gas-phase dissociative attachment (e + GeH2(GeH3) → GeH3⁻ + GeH2) / PBE0-D3(BJ)//ωB97X-D3(BJ) (remark: not checked against measurements) / thermochemical threshold Eth(0 K) 0.45 eV
gas-phase dissociative electron attachment e⁻ + Pt(CO)3(NH3) → Pt(CO)2(NH3)⁻ (as loosely held pieces) + CO / PBE0-D3(BJ)//ωB97X-D3(BJ) (remark: not checked against measurements) / thermochemical threshold Eth(0 K) 0.05 eV
gas-phase electron-impact dissociative ionization RhOCl2 + e⁻ → Cl⁺ + RhOCl + 2e⁻ / ωB97M-V//ωB97X-D3(BJ) (remark: not checked against measurements) / thermochemical threshold Eth(0 K) 15.63 eV
the gas-phase dissociative electron attachment e⁻ + NiCl → Ni + Cl⁻ / ωB97M-V//ωB97X-D3(BJ) (remark: not checked against measurements; the double hybrid and the other functionals disagree; an electronic state is unsure) / thermochemical threshold Eth(0 K) 0.41 eV
dissociative electron capture by gaseous PH2(SH) to give PH(SH)⁻ and atomic hydrogen / PBE0-D3(BJ)//ωB97X-D3(BJ) (remark: not checked against measurements) / thermochemical threshold Eth(0 K) 1.82 eV
gas-phase dissociative electron attachment e⁻ + InCl2(OtBu) → InCl2⁻ + OtBu / r2SCAN-D4//ωB97X-D3(BJ) (remark: not checked against measurements) / thermochemical threshold Eth(0 K) -0.37 eV
gas-phase dissociative electron attachment e⁻ + Mo(NtBu)H2 → MoH2 + NtBu⁻ / CCSD(T)//ωB97X-D3(BJ) (remark: not checked against measurements; some of this molecule's thresholds have a large triples correction) / thermochemical threshold Eth(0 K) 4.43 eV
gas-phase electron-impact dissociative ionization C6F14 + e⁻ → F⁺ + CF3CF2CFCF2CF2CF3 + 2e⁻, parent molecule: perfluorohexane / r2SCAN-D4//ωB97X-D3(BJ) / thermochemical threshold Eth(0 K) 22.18 eV
gas-phase dissociative electron attachment e⁻ + GaMe(SiMe3) → Ga(SiMe3)⁻ + CH3 / CCSD(T)//ωB97X-D3(BJ) (remark: not checked against measurements) / thermochemical threshold Eth(0 K) 1.24 eV
gas-phase dissociative electron attachment e⁻ + GeEtCl2 → GeCl2⁻ + C2H5 / PBE0-D3(BJ)//ωB97X-D3(BJ) (remark: not checked against measurements) / thermochemical threshold Eth(0 K) -0.28 eV
the gas-phase dissociative ionization e⁻ + ZnH(CF3) → ZnH + CF3⁺ + 2 e⁻ / r2SCAN-D4//ωB97X-D3(BJ) (remark: not checked against measurements) / thermochemical threshold Eth(0 K) 12.03 eV
gas-phase dissociative electron attachment e⁻ + Si(OH)(OEt)3 → Si(OH)(OEt)2⁻ + OEt / ωB97M-V//ωB97X-D3(BJ) (remark: not checked against measurements; a structure keeps a stray imaginary mode) / thermochemical threshold Eth(0 K) 3.78 eV
the gas-phase dissociative ionization e⁻ + LaCl3(OH2) → LaCl3⁺ + H2O + 2 e⁻ / B2GP-PLYP-D3(BJ)//ωB97X-D3(BJ) (remark: not checked against measurements) / thermochemical threshold Eth(0 K) 11.15 eV
gas-phase dissociative ionization e⁻ + SiMe3(NC4H8) → SiMe3 + NC4H8⁺ (rearranged) + 2 e⁻, ligand: pyrrolidino / B2GP-PLYP-D3(BJ)//ωB97X-D3(BJ) (remark: not checked against measurements) / thermochemical threshold Eth(0 K) 9.23 eV
gas-phase dissociative electron attachment e⁻ + SH(OMe) → SH + OCH3⁻ / B2GP-PLYP-D3(BJ)//ωB97X-D3(BJ) (remark: not checked against measurements) / thermochemical threshold Eth(0 K) 0.96 eV
gas-phase electron–SOF2 collision process yielding the SOF⁺ fragment ion, a neutral F atom and 2 free electrons / PBE0-D3(BJ)//ωB97X-D3(BJ) (remark: not checked against measurements) / thermochemical threshold Eth(0 K) 13.84 eV